r2SCAN on r2SCAN+rVV10 geometries gives a substrate-free ZrO$_2$ film 5 cation layers thick, cut parallel to the (111) plane of the cubic Fm-3m crystal (with 4 H2O taken up on each face per 45 Å² cell) (remark: the same calculation in r2SCAN+rVV10 missed its lab check; the film left that phase as it relaxed, and what it became depends on the search; the bare film was held to its symmetry) an adsorption energy per H$_2$O relative to the bare film (negative if favorable) of -1.172 eV.

PBE0-D3(BJ) gives gaseous Fe(acnac)3 (acnac: 4-methylamino-3-penten-2-onato) (remark: a ground state's spin is unsure) a smallest Fe-N interatomic distance, central atom to ligand of 1.945 Å, a longest iron-nitrogen distance from centre to ligand of 1.988 Å, a smallest Fe-O interatomic distance, central atom to ligand of 1.894 Å, a longest iron-oxygen distance from centre to ligand of 1.904 Å, an IAO atomic charge at the Fe centre of 1.28 e and a QTAIM atomic charge q(Fe) at the central atom of 1.58 e.

rev-vdW-DF2//r2SCAN+rVV10 gives InI3 adsorbed on α-cristobalite SiO2(101) with 4.9 single silanols per nm² (coverage 0.61 per nm², intact) (remark: the same calculation in r2SCAN+rVV10 missed its lab check; counts from the monomer, though the vapour can be largely dimers) an adsorbate binding energy E$_b$ (more negative = stronger binding) of -0.98 eV.

HSE06 on r2SCAN+rVV10 geometries gives HfO$_2$:(Y,Nb) in the polar Pca2₁ phase, on 12.5% and 12.5% of cation sites respectively (stress-free, one quasi-random Hf24Y4Nb4O64 cell, lowest unconstrained path found for polarization reversal in 32 formula units) a calculated E$_g$ (at the transition state) of 4.68 eV.

harmonic transition-state theory on optB88-vdW//rev-vdW-DF2 gives the elementary step Ti(CH$_3$CH(CH$_2$)CH$_3$)F$_3$* → TiF$_3$* + CH$_3$CH(CH$_2$)CH$_3$* over γ-TiAl(110) with Al termination (remark: the same calculation in rev-vdW-DF2 missed its lab check on barriers) a 200 °C forward rate constant, log10(k/s⁻¹) of 3.7, a 300 °C forward rate constant, log10(k/s⁻¹) of 5.5, a 400 °C forward rate constant, log10(k/s⁻¹) of 6.7 and a log10(k$_{rev}$/s⁻¹) at 300 °C, per site at unit coverages of 9.7.

G0W0 from r2SCAN + r2SCAN+rVV10 relaxation energies gives Ge on Zn's site in ZnTe in F-43m (remark: a charge may not be stable; spin-orbit coupling matters here, and is left out; not converged with the cell's size; not checked against measurements) a (0/2-) CTL above the VBM of 2.54 eV.

HSE06 gives an interstitial O2 molecule in amorphous InGaZnO4 of low density (5.24 g/cm³) (at a site beside a void where it rests at charge 0 as a triplet O2 molecule, with O bonded to no metal, and O bonded to no metal) (remark: a learned potential made the glass; not checked against measurements, and a related check on crystals missed; one site in one model) an effective correlation energy U_eff of -0.17 eV.

optB88-vdW//rev-vdW-DF2 gives CH$_3$N(CH)CH$_2$* → CH$_3$N(CH)CH* + H* on Ni(111) (remark: not checked against measurements) a ΔE of reaction with adsorbates at infinite separation of -0.05 eV.